First-principles data

Within HISS+SOC, orthorhombic HfZr5GaSb2 (No. 38) is found to have a calculated E_gap of 0.00 eV.